Q: What does LDA give for Ba2SnTe3 (P-3m1)?
A: The effective mass of electrons is 0.24 m0.

Task: estimate the HSE06 result for ThTlTe₂Br (#11).
Answer: volume 40.8 Å^3/atom